Within r2SCAN, In2GaP3 (Imm2) (+4.5% shear strain between [010] and [001]) is found to have a lowest optical phonon at the zone centre (negative if imaginary) of 70.41 cm⁻¹.

Within PBEsol, In2Sb2S3Te3 (Cm) is found to have a theoretical smallest direct gap of 0.682 eV.